DFT results

We ran rSCAN on GaLiNiSr (space group R3m, #160) and found that its density of states within about 0.2 eV of the Fermi level is 0.630 states/eV per atom and its mean Fermi velocity is 4.228 10⁵ m/s.
We ran GGA-PBEsol on Ge₄NiPtY₂Zn₂ (space group C222, #21) and found that its formation energy is -0.67 eV/atom.